formula & space group & theory & result \\
\hline
M'-YbTaO$_{4}$ & - & r2SCAN & VB effective density of states at 300 K 2.5e+20 cm⁻³; splitting between the top valence band and the next same-spin band 0.00 eV; splitting between the highest spin-up and highest spin-down valence states 0.26 eV \\
Cs$_{3}$WF$_{6}$ & P4/mnc & r2SCAN+U & VB effective density of states at 300 K 3.1e+21 cm⁻³; splitting between the top valence band and the next same-spin band 0.00 eV \\
SrTiVO$_{5}$ & C2/c & r2SCAN+U & VB effective density of states at 300 K 7e+19 cm⁻³; splitting between the top valence band and the next same-spin band 0.32 eV; splitting between the highest spin-up and highest spin-down valence states 2.58 eV \\
Li$_{2}$PaMoO$_{6}$ & P-1 & r2SCAN & VB effective density of states at 300 K 1.5e+20 cm⁻³; splitting between the top valence band and the next same-spin band 2.38 eV; splitting between the highest spin-up and highest spin-down valence states 2.41 eV \\
Sr$_{12}$Co$_{10}$O$_{27}$ & P1 & r2SCAN+U & VB effective density of states at 300 K 1.2e+21 cm⁻³; splitting between the top valence band and the next same-spin band 0.02 eV; splitting between the highest spin-up and highest spin-down valence states 0.00 eV \\
KBa$_{2}$PuO$_{6}$ & P2$_{1}$/c & r2SCAN & VB effective density of states at 300 K 6e+20 cm⁻³; splitting between the top valence band and the next same-spin band 0.00 eV; splitting between the highest spin-up and highest spin-down valence states 0.10 eV \\
NaNbF$_{5}$ & C2/c & r2SCAN & VB effective density of states at 300 K 2.4e+21 cm⁻³; splitting between the top valence band and the next same-spin band 0.00 eV \\
TlNpCl$_{6}$ & P-31c & r2SCAN+rVV10 & VB effective density of states at 300 K 3.1e+19 cm⁻³; splitting between the top valence band and the next same-spin band 0.11 eV; splitting between the highest spin-up and highest spin-down valence states 0.66 eV \\
ErNiO$_{3}$ & P2$_{1}$/c & r2SCAN+U & VB effective density of states at 300 K 2e+19 cm⁻³; splitting between the top valence band and the next same-spin band 0.00 eV; splitting between the highest spin-up and highest spin-down valence states 0.78 eV \\
europium orthotantalate (EuTaO4) & C2/c & r2SCAN & VB effective density of states at 300 K 7.6e+19 cm⁻³; splitting between the top valence band and the next same-spin band 0.03 eV; splitting between the highest spin-up and highest spin-down valence states 0.40 eV \\
Rb2MoBr2F4 & I4/mmm & r2SCAN+U+rVV10 & VB effective density of states at 300 K 3.9e+20 cm⁻³; splitting between the top valence band and the next same-spin band 0.00 eV; splitting between the highest spin-up and highest spin-down valence states 0.94 eV \\
Sr$_{2}$Cu$_{2}$Cl$_{7}$ & C2/m & r2SCAN+rVV10 & VB effective density of states at 300 K 9.6e+19 cm⁻³; splitting between the top valence band and the next same-spin band 0.07 eV; splitting between the highest spin-up and highest spin-down valence states 0.22 eV \\
RbKV$_{2}$Cl$_{8}$ & R-3 & r2SCAN+U+rVV10 & VB effective density of states at 300 K 8.6e+20 cm⁻³; splitting between the top valence band and the next same-spin band 0.00 eV; splitting between the highest spin-up and highest spin-down valence states 1.70 eV \\
CaLaFeWO$_{6}$ & P1 & r2SCAN+U & VB effective density of states at 300 K 2e+20 cm⁻³; splitting between the top valence band and the next same-spin band 0.58 eV; splitting between the highest spin-up and highest spin-down valence states 0.06 eV \\
CaY3Ti4O12 & P1 & r2SCAN+U & VB effective density of states at 300 K 5.2e+20 cm⁻³; splitting between the top valence band and the next same-spin band 0.02 eV; splitting between the highest spin-up and highest spin-down valence states 0.11 eV \\
VSbSe$_{3}$ & Pnma & r2SCAN+rVV10 & VB effective density of states at 300 K 1.2e+19 cm⁻³; splitting between the top valence band and the next same-spin band 0.09 eV; splitting between the highest spin-up and highest spin-down valence states 0.39 eV \\
K2CuMnBr6 & I4/m & r2SCAN+U+rVV10 & VB effective density of states at 300 K 2.2e+19 cm⁻³; splitting between the top valence band and the next same-spin band 0.82 eV; splitting between the highest spin-up and highest spin-down valence states 0.73 eV \\
EuAlH$_{5}$ & P2$_{1}$2$_{1}$2$_{1}$ & r2SCAN & VB effective density of states at 300 K 4.8e+20 cm⁻³; splitting between the top valence band and the next same-spin band 0.00 eV; splitting between the highest spin-up and highest spin-down valence states 2.94 eV \\
K$_{3}$Cr(CN)$_{6}$ & P2$_{1}$/c & r2SCAN & VB effective density of states at 300 K 1.3e+21 cm⁻³; splitting between the top valence band and the next same-spin band 0.00 eV; splitting between the highest spin-up and highest spin-down valence states 1.17 eV \\
Na$_{6}$TiBr$_{8}$ & R-3m & r2SCAN+U+rVV10 & VB effective density of states at 300 K 6.7e+20 cm⁻³; splitting between the top valence band and the next same-spin band 0.00 eV; splitting between the highest spin-up and highest spin-down valence states 2.36 eV \\
CrF$_{5}$ & C2/c & r2SCAN+U+rVV10 & VB effective density of states at 300 K 4.5e+20 cm⁻³; splitting between the top valence band and the next same-spin band 0.00 eV; splitting between the highest spin-up and highest spin-down valence states 1.20 eV \\
FeCrF$_{6}$ & R-3 & r2SCAN+U & VB effective density of states at 300 K 1.9e+21 cm⁻³; splitting between the top valence band and the next same-spin band 0.00 eV; splitting between the highest spin-up and highest spin-down valence states 1.53 eV \\
C$_{14}$H$_{8}$CuN$_{4}$S$_{2}$ & C2/c & r2SCAN+rVV10 & VB effective density of states at 300 K 4e+20 cm⁻³; splitting between the top valence band and the next same-spin band 0.00 eV; splitting between the highest spin-up and highest spin-down valence states 0.20 eV \\
TlCrGeSe$_{3}$ & P2$_{1}$/m & r2SCAN+rVV10 & VB effective density of states at 300 K 2.3e+19 cm⁻³; splitting between the top valence band and the next same-spin band 0.51 eV; splitting between the highest spin-up and highest spin-down valence states 0.16 eV \\
Na4DyPu3S8 & R-3m & r2SCAN & VB effective density of states at 300 K 1.7e+21 cm⁻³; splitting between the top valence band and the next same-spin band 0.00 eV; splitting between the highest spin-up and highest spin-down valence states 1.79 eV \\
2H-BaCoO$_{3}$ & - & r2SCAN+U & VB effective density of states at 300 K 6.5e+19 cm⁻³; splitting between the top valence band and the next same-spin band 0.33 eV; splitting between the highest spin-up and highest spin-down valence states 0.29 eV \\
Sr$_{2}$RhRuO$_{6}$ & R-3 & r2SCAN & VB effective density of states at 300 K 4e+19 cm⁻³; splitting between the top valence band and the next same-spin band 0.19 eV; splitting between the highest spin-up and highest spin-down valence states 0.09 eV \\
K$_{2}$CdPu$_{3}$O$_{12}$ & P2/c & r2SCAN & VB effective density of states at 300 K 1.2e+21 cm⁻³; splitting between the top valence band and the next same-spin band 0.00 eV; splitting between the highest spin-up and highest spin-down valence states 0.31 eV \\
Cr2Se3 & R-3c & r2SCAN & VB effective density of states at 300 K 2.7e+18 cm⁻³; splitting between the top valence band and the next same-spin band 0.42 eV; splitting between the highest spin-up and highest spin-down valence states 0.30 eV \\
Co$_{2}$FePaO$_{6}$ & R3 & r2SCAN+U & VB effective density of states at 300 K 8.2e+20 cm⁻³; splitting between the top valence band and the next same-spin band 0.00 eV; splitting between the highest spin-up and highest spin-down valence states 0.04 eV \\
NpBrCl$_{2}$ & Cc & r2SCAN+rVV10 & VB effective density of states at 300 K 1.4e+20 cm⁻³; splitting between the top valence band and the next same-spin band 0.05 eV; splitting between the highest spin-up and highest spin-down valence states 2.49 eV \\
RbCoAsCl$_{6}$ & C2 & r2SCAN+U+rVV10 & VB effective density of states at 300 K 2.4e+20 cm⁻³; splitting between the top valence band and the next same-spin band 0.56 eV; splitting between the highest spin-up and highest spin-down valence states 0.16 eV \\